1. a-Al2O3 with an OH site density of 7.2 sites/nm², reaction CoCp(CO)2 → Co(C5H5)(CO)* + CO (CoCp(CO)2 = dicarbonyl(cyclopentadienyl)cobalt), 1.11 nm² supercell: optB88-vdW//r2SCAN+rVV10 (remark: not checked against measurements; one patch of a glass that a learned potential made; the slab has a lower form) reaction energy (from the separated reactants to the adsorbed products) 0.34 eV, reaction energy (from the separated reactants to the separated products) 0.63 eV, desorption energy of the gaseous product 0.28 eV
2. reaction OsCl4(g) + e⁻ → OsCl3⁺(g) + Cl(g) + 2e⁻: B2GP-PLYP-D3(BJ)//ωB97X-D3(BJ) (remark: not checked against measurements; a ground state's spin is unsure) thermochemical threshold energy at 0 K 11.44 eV
3. amorphous In-Ga-Zn-O (In:Ga:Zn = 1:3:2), O vacancy (charge +1; the missing O was bonded to 2 Ga and 1 Zn; nearest metals Ga at 1.9 Å, Zn at 2.0 Å, Ga at 2.2 Å, Ga at 3.7 Å and Zn at 3.9 Å): HSE (remark: not checked against measurements; a learned potential made the glass) energy relative to the mean of the two neighbouring charge states (positive if this form is never stable) 1.29 eV
4. a free-standing (100) film of 7 cation layers cut from antipolar orthorhombic (Pbca) Hf0.5Zr0.5O2, indexed on a 10.0 × 5.2 × 5.1 Å cell, Hf and Zr in alternate planes, bare: r2SCAN+rVV10 (remark: not checked against measurements) mean bond length of O bound to 2 cations (at the face with the higher vacuum level) 2.04 Å, mean Bader charge of O bound to 2 cations (at the face with the higher vacuum level) -1.27 e, mean bond length of O bound to 3 cations (at the face with the higher vacuum level) 2.10 Å, mean Bader charge of O bound to 3 cations (at the face with the higher vacuum level) -1.33 e, mean bond length of O bound to 4 cations (at the face with the higher vacuum level) 2.24 Å, mean Bader charge of O bound to 4 cations (at the face with the higher vacuum level) -1.35 e